Formula, Symmetry, System, lab value, Functional, Remark, Result
Pb2SeTe, P4/nmm, "(110) surface, 9.4 Å film", -, r2SCAN, -, VBM depth below vacuum 4.59 eV
trigonal CdCl6SbTl, P312, "neutral hydrogen interstitial defect, 27-atom cell", -, TASK, doubtful, computed widest gap in the density of states around EF 2.035 eV
TiRhAs, P31m, "neutral Rh vacancy, 27-atom cell, from the pure elements", -, r2SCAN, -, E_f 1.30 eV
tetragonal Ga5Mn2, P4/mbm, "(100) surface, 4.3 Å film", -, LDA, -, mean density of states in a window of roughly ±0.2 eV centred on EF 0.649 states/eV per atom; near-EF spin polarization -28.37 %; highest spin moment of any atom 1.969 μB
monoclinic AgAl5Cu2, Cm, -, -, r2SCAN, -, mean density of states in a window of roughly ±0.4 eV centred on EF 0.274 states/eV per atom
monoclinic AsGa3NSb, Cm, "(010) surface, 5.7 Å film", -, r2SCAN, -, mean NN distance 2.131 Å; geometric slab thickness excluding atomic radii 4.769 Å; smallest interatomic separation 1.860 Å
rhombohedral BaLi2Mg2Si2, R-3m, "substitutional gold impurity at the lithium site, 1 in 14", -, r2SCAN+SOC, -, mean density of states in a window of roughly ±0.4 eV centred on EF 0.132 states/eV per atom
monoclinic Al11InSb12, Cm, -, -, PET-OMAD-S (machine-learned potential), doubtful: it relaxed to a cell whose proportions differ from the given one's by over 8%, average volume per atom 23.0 A^3/atom
OZr3, -, "film with its surfaces parallel to the (11-20) planes, about 11 Å thick, with Ti for the outermost Zr", -, HISS, -, highest spin moment of any atom 1.268 μB
ZrNi2In5, I4/mmm, "(100) surface, 8.6 Å film", -, r2SCAN, -, E_surf 1.09 J m-2
orthorhombic Fe3Ga3Mn2, Pmmm, "neutral iron vacancy (site 2 of 3), 32-atom cell, from the pure elements", -, r2SCAN, -, E_f 1.25 eV
monoclinic FeMnSi2, P2_1, "(100) surface, 4.4 Å film", -, PBEsol+DMFT, -, long-time d-shell moment in the paramagnet (maximum over sites) 2.872 μB; max. d-shell μ_inst 3.143 μB
rhombohedral Zn2GeO4 (zinc orthogermanate), R-3, "substitutional gallium impurity at the germanium site, 1 in 6", -, LDA, doubtful: it includes the strain energy of another functional's geometry, energy of substitution 1.92 eV
hexagonal AsHfSbZr, P-6m2, -, -, PBEsol, -, mean density of states in a window of roughly ±0.2 eV centred on EF 0.255 states/eV per atom; modulus of rigidity (Hill average) 62.65 GPa; modulus of elasticity (Hill average) 160.1 GPa; elastic modulus C11 166.8 GPa; elastic modulus C12 85.44 GPa; elastic modulus C13 97.68 GPa
SrAuZnSi2, I-4m2, -, -, LDA, doubtful: it includes the strain energy of another functional's geometry, E_f -0.50 eV per atom
orthorhombic BeCdSe2, Pmn2_1, "substitutional magnesium impurity at the beryllium site, 1 in 8", -, HSE06, -, energy of substitution -1.01 eV
cubic Ag3Te, Pm-3m, "neutral silver vacancy, 32-atom cell", -, r2SCAN+SOC, -, mean density of states in a window of roughly ±0.4 eV centred on EF 0.212 states/eV per atom
monoclinic PbHfO3 (lead hafnium oxide), P2_1/m, "(010) surface, 8.6 Å film", -, r2SCAN, -, CBM depth below vacuum 2.08 eV
Ga4AsSb3, P-4m2, "Si substituting for Ga (next to 2 As and 2 Sb), 1 in 16", -, LDA, -, computed energy gap between occupied and unoccupied states 0.000 eV
monoclinic Ge2IrPt, P2_1/m, "(001) surface, 12.4 Å film", -, BEEF-vdW, -, mean density of states in a window of roughly ±0.2 eV centred on EF 0.391 states/eV per atom
Cu3Au-type Ni3Pt, -, "substitutional palladium impurity at the nickel site, 1 in 24", -, r2SCAN+rVV10, doubtful: it includes the strain energy of another functional's geometry, energy of substitution 0.29 eV
orthorhombic BaCuS3Sc, Cmcm, "substitutional arsenic impurity at the sulfur site (6-fold site), 1 in 18", -, PBEsol, -, energy of substitution 2.59 eV
L12 TaCo3, Pm-3m, "Cu substituting for Ta, 1 in 8", -, PBEsol, -, energy of substitution 2.84 eV
high quartz (silicon(IV) oxide), -, -, "refractive index 1.54 (high (β) quartz, at 589 nm, mean index, high-temperature form); SiO2 (α-quartz, P3121): exciton binding energy 0.6 eV (single crystal, approximate, absorption edge minus first exciton peak)", HSE06+BSE, -, binding energy Eb of the lowest-energy direct exciton 1.307 eV; refractive index at 589 nm including excitonic effects 1.548
orthorhombic Ag5Sc6Sn, Immm, -, -, vdW-DF2, doubtful: it includes the strain energy of another functional's geometry, E_f -0.28 eV per atom
trigonal CdS7SeZn7, P3m1, "neutral oxygen interstitial defect, 48-atom cell", -, DD-RSH-CAM, -, computed widest gap in the density of states around EF 2.250 eV; computed energy gap between occupied and unoccupied states 2.250 eV
monoclinic S4Sn3Te4Ti, C2, "substitutional bismuth impurity at the tin site (next to 2 S and 4 Te), 1 in 6", -, mBEEF, doubtful: it includes the strain energy of another functional's geometry, energy of substitution 0.15 eV
orthorhombic AlPd3Pt4, Fmmm, -, -, r2SCAN, -, mean density of states in a window of roughly ±0.4 eV centred on EF 0.918 states/eV per atom
orthorhombic BaCaSi, Pnma, "(100) surface, 12.7 Å film", -, MACE-MPA-0 (machine-learned potential), -, E_surf 0.67 J m-2
hexagonal GaSb2Zr6, P-62m, -, -, PET-MAD-S 1.6 (machine-learned potential), -, average volume per atom 22.2 A^3/atom
orthorhombic ZnGeN2, Pna21, "B substituting for Ge, 1 in 8", -, r2SCAN, -, energy of substitution 1.17 eV
monoclinic Bi3PS3, P2_1/m, "substitutional chlorine impurity at the sulfur site (site 2 of 3), 1 in 12", -, r2SCAN, -, computed widest gap in the density of states around EF 0.622 eV; computed energy gap between occupied and unoccupied states 0.000 eV